DFT results

(11-1) Cu5Mo4O12 surface [C2/m] by r2SCAN => surface formation energy 0.81 J m⁻²
Hf2BP [P6_3/mmc] by r2SCAN => volume 16.1 A^3/atom
(11-3) SnSi9 surface [P2/c] by r2SCAN => surface formation energy 1.42 J m⁻²
Hf10C6As5 [P-6m2] by r2SCAN => bulk modulus 180 GPa
CsLuO2 [I-42d] by r2SCAN => volume 22.6 A^3/atom
Ir2Mo3O12 [Pbcn] by r2SCAN+U => G-modulus 30 GPa, E 75 GPa
Ag2MgHfO4 [C2/c] by HSE06 => calculated direct gap Eg^dir 3.37 eV, calculated Eg (with SOC) 3.24 eV
CeCmO4 [I4_1/amd] by r2SCAN => ρ 9.44 g/cm3, energy relative to the most stable decomposition products 8 meV per atom, cohesive energy per atom 6.55 eV atom⁻¹
(001) Ti2BeAl surface [P4/mmm] by r2SCAN => surface formation energy 2.31 J m⁻²
MnGaAl3 [Imma] by r2SCAN => bulk modulus 84 GPa
Ca4Lu2O7 [Cmcm] by r2SCAN => volume 13.6 A^3/atom
YCI [C2/m] by r2SCAN+rVV10 => formation energy per atom -1.06 eV atom⁻¹